IrBiS [P213], -2.4% uniaxial strain along [001] by DD-r2SCANH => calculated smallest direct gap 1.560 eV
CdGeCl6 [R-3], on the lattice of CdSnCl6 by HSE06 hybrid DFT => calculated smallest direct gap 2.791 eV, shear modulus (Hill average) 9.02 GPa, Young's modulus (Hill average) 22.75 GPa, elastic constant C11 24.80 GPa, elastic constant C12 6.26 GPa, elastic constant C13 11.00 GPa
LiBiO3 [R3c] by HSE06 hybrid DFT => calculated smallest direct gap 1.952 eV; vs expt.: LiBiO3 (Pccn): optical gap = 1.7 eV (diffuse reflectance)
Mg5Hg2S4Se3 [R3m], +4.5% biaxial strain in the (11-20) plane by r2SCAN meta-GGA => calculated smallest direct gap 0.300 eV